First-principles data

| compound | space group | system | method | remark | result |
|---|---|---|---|---|---|
| Sc6InN7 | R-3m | -2% uniaxial strain along [11-20] | DFT-PBEsol | - | energy relative to the unstrained cell 5.753 meV/atom; uniaxial stress, positive in tension -7.978 GPa |
| Sc2Nb2AuAg | P-1 | P-1 order | PET-OMat-S (machine-learned potential) | - | shear modulus (Hill average) 32.94 GPa; Young's modulus (Hill average) 89.26 GPa; highest zone-centre vibration of the computed cell 246.2 cm⁻¹; energy relative to the Cm order -13.46 meV/atom |
| PtCoB2 | I-4m2, tetragonal | +1.5% biaxial strain in the (001) plane | DFT-PBE | - | density of states within about 0.2 eV of the Fermi level 0.268 states/eV per atom; energy relative to the unstrained cell 3.335 meV/atom; mean in-plane stress, positive in tension 4.105 GPa |
| HfSSe | P3m1, trigonal | - | DFT (LDA) | - | volume 22 Å³ per atom |
| Ni2AgGe | Fm-3m, cubic | on the lattice of Ni2ZnGe | DFT-r2SCAN | - | net moment 0.0 μB per atom |
| In2SeS | R3m, rhombohedral | - | PET-OMat-S+D3(BJ) (machine-learned potential) | - | lowest optical phonon at the zone centre (negative if imaginary) 42.39 cm⁻¹ |
| NiAg2Cu4 | I4mm, tetragonal | - | PET-OMat-S (machine-learned potential) | - | volume 13 Å³ per atom |
| Sc2InAl3Mg3O12 | Cm, monoclinic | - | PET-OMat-S (machine-learned potential) | - | volume 11 Å³ per atom |
| Sc2V | P-6m2, hexagonal | - | SevenNet-0 (machine-learned potential) | - | lowest optical phonon at the zone centre (negative if imaginary) -103.1 cm⁻¹ |
| Ni2HfMnO6 | R3, rhombohedral | - | DFT-PBE | not the ground state | net moment 0.4 μB per atom |
| LiAgS2 | Pnnm, orthorhombic | +1.5% uniaxial strain along [001] | DFT-PBEsol | - | energy relative to the unstrained cell 0.793 meV/atom; uniaxial stress, positive in tension 0.981 GPa |
| CdO | Fm-3m, cubic | - | MACE-MPA-0 (machine-learned potential) | - | shear modulus (Hill average) 42.15 GPa; Young's modulus (Hill average) 113.5 GPa; elastic constant C11 179.1 GPa; elastic constant C12 94.87 GPa; elastic constant C44 42.17 GPa; Poisson's ratio (Hill average) 0.346 |